Computed values

When rhombohedral ZnPbTe2 in R-3m, #166 (under an applied pressure of 3 GPa) is calculated with PBE, the density of states within about 0.2 eV of the Fermi level is 0.199 states/eV per atom and the mean Fermi velocity is 6.122 10⁵ m/s.